Calculated properties

formula  space group  system  method  remark  result  experimental value
BiBrCdS$_{2}$ (010) surface  C2/m  4.0 Å film  DFT (LDA)  -  E$_{vac}$ − E$_{CBM}$ 4.2 eV  -
Se$_{2}$V  P-3m1  -  LDA (VWN)  not the ground state  electronic density of states near the Fermi level (within about 0.2 eV) 0.795 states/eV per atom; Fermi-surface average of v$_{F}$ 3.084 10⁵ m/s; highest spin moment of any atom 0.000 μB  -
hcp Cd (10-10) surface  -  7.6 Å film  r2SCAN+rVV10  doubtful: it includes the strain energy of another functional's geometry  γ$_{surf}$ 0.6 J/m2  Cd (phase not stated): mean surface energy = 0.67 J/m² (573 K)
BaI$_{2}$OSr  Ima2  -  DFT-PBE  -  effective mass of electrons 0.56 mₑ  -
ClFeO  Pmmn  2D slab, 2 layers  LDA+U  not the ground state  ionisation energy 7.2 eV  -
wurtzite MgTe  -  Li$_\text{i}^{0}$, 36-atom cell, Te-rich  PET-OMat-S (machine-learned potential)  -  formation enthalpy -0.1 eV  -
Pb5S3Se2  Imm2  (100) surface, 4.3 Å film  PET-MAD-S 1.6 (machine-learned potential)  -  γ$_{surf}$ 0.2 J/m2  -
baddeleyite-type NOTa (001) surface  -  5.2 Å film  MACE-MPA-0+D3(BJ) (machine-learned potential)  -  γ$_{surf}$ 1.7 J/m2  -
MgZn5O6  P31m  (10-10) surface, 14.6 Å film  HSE06@PBE  -  theoretical minimum direct band gap 3.152 eV  -
MnO  -  slab cut parallel to the (001) plane, about 11 Å thick  DFT (LDA)  not the ground state  work function φ 3.5 eV  -
Bi$_{3}$Cs$_{5}$Sr$_{2}$  I4/mmm  -  DFT-PBE  -  ρ 4.599 g/cm^3; avg. NN distance r$_{NN}$ 3.832 Å; a-axis lattice constant 6.091 Å; cell length c 28.55 Å; mean bond length at the Bi site for 4-fold coordination 3.706 Å  -
GeNi$_{4}$Si$_{3}$Ti$_{4}$  Pm  Ag$_\text{Ni}$ (site 1 of 4), 12.5% Ag  DFT (LDA)  doubtful: the average over energy may be far from the value at the Fermi level itself, and can even change the other way  electronic density of states near the Fermi level (within about 0.4 eV) 0.516 states/eV per atom  -
GaInSe$_{2}$  P-6m2  Cd$_\text{Ga}$, 1 in 8  PBE+rVV10L  doubtful: it includes the strain energy of another functional's geometry  substitution energy E$_{sub}$ 0.7 eV  -
ClScTe  -  Si$_\text{Sc}$ in a sheet, under +1% of biaxial strain in its plane, 14.3% Si  DFT-PBEsol  -  total magnetic moment per cell 1 μB; highest spin moment of any atom 0.210 μB  -
CMoNTa (11-20) surface  P3m1  4.4 Å film  PET-OMat-S (machine-learned potential)  -  γ$_{surf}$ 2.4 J/m2  -
Zn4Te3S  P-43m  -  SevenNet-l3i5 (machine-learned potential)  -  ΔE$_{f}$ -0.5 eV per atom  -
Fe3PtPd2  P4/mmm  (110) surface, 3.8 Å film  DFT-PBE  -  γ$_{surf}$ 1.8 J/m2  -
CoNiPt  P4/nmm  -  DFT-PBEsol  -  a-axis lattice constant 2.628 Å; cell length c 10.50 Å  -
wurtzite BP  P63mc  (11-20) surface, 4.7 Å film  DFT (LDA)  -  avg. NN distance r$_{NN}$ 1.881 Å; separation of the film's two opposite outermost atomic planes 3.383 Å; minimum atomic pair distance r$_{min}$ 1.859 Å  -
hexagonal MoP (11-20) surface  -  9.7 Å film  DFT-PBE  -  electronic density of states near the Fermi level (within about 0.2 eV) 0.895 states/eV per atom  -
chalcopyrite CuInSe$_{2}$ (110) surface  -  4.1 Å film  DFT-r2SCAN  -  E$_{vac}$ − E$_{CBM}$ 3.9 eV  CuInSe2 (I-42d): electron affinity = 4.58 eV
B2 CsH (110) surface  -  21.8 Å film  DFT-r2SCAN  -  ionisation energy 3.0 eV  -
TiMo2Co2Si3  Cmcm  -  RPBE  doubtful: it includes the strain energy of another functional's geometry  ΔE$_{f}$ -0.5 eV per atom  -
1T-SSeSn  -  -  PBE+D3(BJ)  -  effective mass of electrons 0.32 mₑ  -
CrTe$_{2}$Zn (11-20) surface  R-3m  5.9 Å film  PET-OMat-S (machine-learned potential)  not the ground state  γ$_{surf}$ 0.5 J/m2  -
N$_{5}$NbTi$_{2}$Zr$_{2}$ (010) surface  Immm  8.8 Å film  DFT-PBE  -  electronic density of states near the Fermi level (within about 0.2 eV) 0.394 states/eV per atom  -
AlInN$_{2}$ (11-20) surface  P3m1  9.8 Å film  PET-OMAD-S (machine-learned potential)  -  γ$_{surf}$ 1.4 J/m2  -
Pb$_{5}$SeTe$_{4}$ (11-20) surface  R-3m  4.5 Å film  DFT-PBE  doubtful: it includes the strain energy of another functional's geometry  γ$_{surf}$ 0.2 J/m2  -
GeN$_{8}$Si$_{4}$Sn  R3m  -  HSEsol  -  theoretical largest gap near E$_{F}$ 3.427 eV; theoretical HOMO-LUMO gap 3.427 eV  -
C$_{5}$HfTa$_{2}$V$_{2}$ (010) surface  Immm  4.4 Å film  DFT-r2SCAN  -  theoretical band gap E$_{g}$ 0.0 eV  -
CrB-type ScSi (001) surface  -  7.3 Å film  DFT-PBE  -  work function φ 3.6 eV  -
HfN$_{2}$Ta  Amm2  V$_\text{N}^{0}$ (site 1 of 2), 36-atom cell, from the pure elements  DFT-PBEsol  -  formation enthalpy 3.1 eV  -